Computed values

formula; symmetry; system; method; result
(11-20)-oriented RhTi2C surface; R-3m; d_slab = 8.9 Å; AM05; density of states within about 0.2 eV of the Fermi level 0.737 states/eV per atom
Pt7Rh4Ru; P-3m1; -; DFT (PBEsol); formation energy 0.01 eV per atom